Computed values

CsTlBr2 (R-3m, no. 166) was studied in HSE, where its computed largest Eg near the Fermi energy equals 4.121 eV and its computed HOMO-LUMO energy gap ΔEHL equals 4.121 eV.

Within GGA-PBEsol, silicon-site indium (In_Si) (6-fold site) in HfGe2Si3N8 (C2/m, no. 12) (1 out of 6) (remark: doubtful) is found to have a computed largest Eg near the Fermi energy of 1.042 eV.

Within GW (G0W0@HSE06), Cs2KRhF6 (Fm-3m, no. 225) is found to have a computed largest Eg near the Fermi energy of 7.036 eV and a computed HOMO-LUMO energy gap ΔEHL of 7.036 eV.

Ga7N2P2As3 (P1, no. 1) was studied in DFT-LDA, where its computed largest Eg near the Fermi energy equals 0.266 eV and its computed HOMO-LUMO energy gap ΔEHL equals 0.266 eV.

Within HSE, manganese-site iron (Fe_Mn) (site 2 of 3) in Mn3WO6 (R3, no. 146) (1 out of 12) (remark: doubtful) is found to have a computed largest Eg near the Fermi energy of 1.892 eV.

Within GGA-PBEsol, a neutral H interstitial in MgCu2O4 (I41/amd) (28-atom cell) is found to have a computed largest Eg near the Fermi energy of 0.299 eV and a computed HOMO-LUMO energy gap ΔEHL of 0.000 eV.

ordered Cs0.5Rb0.5TlI2 (P2/m, no. 10) was studied in HSE, where its computed largest Eg near the Fermi energy equals 3.786 eV and its computed HOMO-LUMO energy gap ΔEHL equals 3.786 eV.

Oxygen-site selenium (Se_O) (site 1 of 2) in CdTlN3O6 (R3, no. 146) (16.7% Se substitution) was studied in HSE, where its computed largest Eg near the Fermi energy equals 2.370 eV and its computed HOMO-LUMO energy gap ΔEHL equals 2.370 eV.

Se substituting for Br (next to 2 Be) in CsBeBr3 (Cmc21) (1 in 18) was studied in HSE, where its computed largest Eg near the Fermi energy equals 3.379 eV, its computed HOMO-LUMO energy gap ΔEHL equals 2.073 eV, its total spin moment per cell equals 1 Bohr magnetons and its maximum local spin moment equals 0.514 Bohr magnetons.

Mo2SSe2Te (P3m1) was studied in rSCAN, where its computed largest Eg near the Fermi energy equals 0.526 eV and its computed HOMO-LUMO energy gap ΔEHL equals 0.526 eV.

Oxygen-site sulfur (S_O) (site 2 of 3) in orthorhombic barium orthosilicate (1 out of 16) was studied in HISS, where its computed largest Eg near the Fermi energy equals 6.454 eV and its computed HOMO-LUMO energy gap ΔEHL equals 6.454 eV.

Within HSE, tin-site bismuth (Bi_Sn) in CdSnPSb (P1, no. 1) (1 out of 10) (remark: doubtful: the cell isn't fully relaxed) is found to have a computed largest Eg near the Fermi energy of 0.374 eV and a computed HOMO-LUMO energy gap ΔEHL of 0.000 eV.

Within optB88-vdW, scandium-site hafnium (Hf_Sc) in ordered Sc0.25In0.5Al0.25N (Amm2, no. 38) (1 out of 4) is found to have a computed largest Eg near the Fermi energy of 1.257 eV and a computed HOMO-LUMO energy gap ΔEHL of 0.000 eV.

ordered Ge0.4375Si0.5625 (Cm, no. 8) was studied in HSE, where its computed largest Eg near the Fermi energy equals 0.979 eV and its computed HOMO-LUMO energy gap ΔEHL equals 0.979 eV.

Gd substituting for La in La2Zr2O7 (Fd-3m) (1 in 8) was studied in DD-r2SCANH, where its computed largest Eg near the Fermi energy equals 6.244 eV, its computed HOMO-LUMO energy gap ΔEHL equals 6.244 eV, its total spin moment per cell equals 7 Bohr magnetons and its maximum local spin moment equals 6.943 Bohr magnetons.

Within HSE, copper-site palladium (Pd_Cu) (site 2 of 2) in CZTS (I-4, no. 82) (1 out of 8) is found to have a computed largest Eg near the Fermi energy of 0.728 eV and a computed HOMO-LUMO energy gap ΔEHL of 0.000 eV.

Aluminum-site iron (Fe_Al) (next to 2 As and 2 P) in ordered In0.75Al0.25P0.625As0.375 (P1, no. 1) (1 out of 4) was studied in r2SCANh, where its computed largest Eg near the Fermi energy equals 0.993 eV, its computed HOMO-LUMO energy gap ΔEHL equals 0.993 eV, its total spin moment per cell equals 5 Bohr magnetons and its maximum local spin moment equals 3.726 Bohr magnetons.

The neutral aluminum vacancy (V_Al) in YSc2AlN4 (Cmmm, no. 65) (supercell size: 32 atoms) was studied in r²SCAN, where its computed largest Eg near the Fermi energy equals 0.775 eV and its computed HOMO-LUMO energy gap ΔEHL equals 0.000 eV.

Within HSE, ordered Rb0.5K1.5AuP (Pm, no. 6) is found to have a computed largest Eg near the Fermi energy of 1.482 eV and a computed HOMO-LUMO energy gap ΔEHL of 1.482 eV.

Rb2MoO2S2 (C2/c, no. 15) was studied in HSE, where its computed largest Eg near the Fermi energy equals 3.236 eV and its computed HOMO-LUMO energy gap ΔEHL equals 3.236 eV.

ordered Sn0.2Si0.8C (Cm, no. 8) was studied in HSE06@PBE, where its computed largest Eg near the Fermi energy equals 1.859 eV and its computed HOMO-LUMO energy gap ΔEHL equals 1.859 eV.

Sulfur-site selenium (Se_S) in Pb2SnSTe2 (P-3m1, no. 164) (1 out of 4) was studied in AM05, where its computed largest Eg near the Fermi energy equals 0.298 eV and its computed HOMO-LUMO energy gap ΔEHL equals 0.298 eV.

Within GGA-PBEsol, vanadium-site titanium (Ti_V) in NaCaVO4 (Cmcm, no. 63) (1 out of 4) is found to have a computed largest Eg near the Fermi energy of 3.381 eV and a computed HOMO-LUMO energy gap ΔEHL of 0.000 eV.

Within HSE, tellurium-site selenium (Se_Te) in manganese telluride (I-4m2, no. 119) (1 out of 16) is found to have a computed largest Eg near the Fermi energy of 2.895 eV, a computed HOMO-LUMO energy gap ΔEHL of 2.895 eV, a total spin moment per cell of 0.000 Bohr magnetons and a maximum local spin moment of 4.612 Bohr magnetons. Experimentally, undoped MnTe (NiAs type, P63/mmc) has a band gap of 1.3 eV (bulk crystal).